DFT results

Formula  Symmetry  Case  Theory  Result
In<sub>2</sub>GaAsSb<sub>2</sub>  P3m1  (0001) biaxial strain, ε = -1.5%  r2SCAN meta-GGA  lowest optical-branch frequency at the BZ center (negative for an imaginary mode) 25.06 cm⁻¹
CaBiO3  R3  at 10 GPa  r2SCAN+D3(BJ)-ATM  lowest optical-branch frequency at the BZ center (negative for an imaginary mode) 115.8 cm⁻¹; orientationally averaged electronic relative permittivity ε<sub>r</sub>,∞ 4.747; directionally averaged long-wavelength refractive index 2.179
ordered In<sub>0.25</sub>Ga<sub>0.75</sub>P<sub>0.75</sub>Sb<sub>0.25</sub>  P3m1  -  HSE06 hybrid DFT  lowest optical-branch frequency at the BZ center (negative for an imaginary mode) 45.24 cm⁻¹
RbAgTe  P-6m2  -  DFT-LDA  lowest optical-branch frequency at the BZ center (negative for an imaginary mode) 63.07 cm⁻¹
HfNi2Si2  I4/mmm  -  PET-MAD-S 1.6 (machine-learned potential)  lowest optical-branch frequency at the BZ center (negative for an imaginary mode) 145.2 cm⁻¹
SrPbTeO<sub>6</sub>  P312  applied [0001]–[11-20] shear of +1.5%  DFT (PBEsol)  lowest optical-branch frequency at the BZ center (negative for an imaginary mode) 85.81 cm⁻¹; orientationally averaged electronic relative permittivity ε<sub>r</sub>,∞ 3.973; directionally averaged long-wavelength refractive index 1.993
ordered Sn<sub>0.8</sub>Ge<sub>0.2</sub>S  I4  -  SevenNet-l3i5 (machine-learned potential)  lowest optical-branch frequency at the BZ center (negative for an imaginary mode) -71.41 cm⁻¹
Cd<sub>2</sub>SiO<sub>4</sub>  I4/mmm  at the lattice parameters of Sr<sub>2</sub>SiO<sub>4</sub>  MACE-MPA-0 (machine-learned potential)  lowest optical-branch frequency at the BZ center (negative for an imaginary mode) -67.07 cm⁻¹
Ba2As  I4/mmm  +3% biaxial strain in the (100) plane, other dimensions held  HSE03  lowest optical-branch frequency at the BZ center (negative for an imaginary mode) -44.68 cm⁻¹
LiRhF<sub>4</sub>  Cmmm  uniaxially strained by -1.2% along [010]  DFT (PBEsol)  lowest optical-branch frequency at the BZ center (negative for an imaginary mode) 61.32 cm⁻¹
CaAuZn<sub>3</sub>  I4mm  -  DFT (PBEsol)  lowest optical-branch frequency at the BZ center (negative for an imaginary mode) 69.68 cm⁻¹
Cu<sub>3</sub>AsS<sub>4</sub>  P-43m  (111) biaxial strain, ε = +1%  r2SCAN meta-GGA  lowest optical-branch frequency at the BZ center (negative for an imaginary mode) 77.75 cm⁻¹
ZrNbN2  P-6  -  DFT (PBEsol)  lowest optical-branch frequency at the BZ center (negative for an imaginary mode) 184.8 cm⁻¹; ρ<sub>ph</sub>(300 K) in the ab plane 105.1 uOhm cm; c-axis ρ<sub>e</sub>-ph at 300 K 54.16 uOhm cm; electron-phonon coupling parameter 0.470; electron mean free path at 300 K 3.292 nm
chalcopyrite AgInTe<sub>2</sub>  -  (100) biaxial strain, ε = -1.6%  r2SCAN meta-GGA  lowest optical-branch frequency at the BZ center (negative for an imaginary mode) 27.07 cm⁻¹
NaInSnF<sub>6</sub>  P312  +1% biaxial (0001) strain at constant perpendicular cell length  r2SCAN meta-GGA  lowest optical-branch frequency at the BZ center (negative for an imaginary mode) 49.66 cm⁻¹
ordered In<sub>0.25</sub>Ga<sub>0.25</sub>Al<sub>0.5</sub>N  R-3m  -  r2SCAN meta-GGA  lowest optical-branch frequency at the BZ center (negative for an imaginary mode) 119.9 cm⁻¹; orientation-averaged phonon thermal conductivity at 300 K 10.67 W/m-K; κ<sub>lat</sub> ⊥ c at 300 K 11.84 W/m-K; c-axis lattice thermal conductivity at 300 K 8.321 W/m-K; isotropic average of the lattice thermal conductivity tensor at 300 K in the absence of isotopic disorder 10.70 W/m-K
ordered Mg<sub>0.4</sub>Zn<sub>0.6</sub>Se<sub>0.8</sub>Te<sub>0.2</sub>  Imm2  at p = 4 GPa  r2SCAN meta-GGA  lowest optical-branch frequency at the BZ center (negative for an imaginary mode) 40.31 cm⁻¹; orientationally averaged electronic relative permittivity ε<sub>r</sub>,∞ 5.671; directionally averaged long-wavelength refractive index 2.381
Cd<sub>6</sub>S<sub>2</sub>Te<sub>3</sub>Se  Cm  -  r2SCAN meta-GGA  lowest optical-branch frequency at the BZ center (negative for an imaginary mode) 25.58 cm⁻¹
Hf2WAl3  R-3m  +3% uniaxial strain along [0001], other dimensions held  r2SCAN meta-GGA  lowest optical-branch frequency at the BZ center (negative for an imaginary mode) 102.2 cm⁻¹
Cu2InGaO4  P-6m2  -  PET-MAD-S 1.6 (machine-learned potential)  lowest optical-branch frequency at the BZ center (negative for an imaginary mode) 28.09 cm⁻¹; orientation-averaged phonon thermal conductivity at 300 K 7.614 W/m-K; κ<sub>lat</sub> ⊥ c at 300 K 6.285 W/m-K; c-axis lattice thermal conductivity at 300 K 10.27 W/m-K; isotropic average of the lattice thermal conductivity tensor at 300 K in the absence of isotopic disorder 7.659 W/m-K
CdAg<sub>6</sub>Al  P4/mmm  -  PET-MAD-S 1.6 (machine-learned potential)  lowest optical-branch frequency at the BZ center (negative for an imaginary mode) 58.65 cm⁻¹
BaSrPBr  R3m  -  vdW-DF  lowest optical-branch frequency at the BZ center (negative for an imaginary mode) 58.06 cm⁻¹
α-Bi<sub>2</sub>Te<sub>3</sub>  -  uniaxially strained by -3% along [11-20]  HSE06+D3(BJ)  lowest optical-branch frequency at the BZ center (negative for an imaginary mode) 44.05 cm⁻¹
HfZr<sub>2</sub>S<sub>2</sub>Se<sub>4</sub>  P3m1  at p = 6 GPa  rVV10  lowest optical-branch frequency at the BZ center (negative for an imaginary mode) 34.74 cm⁻¹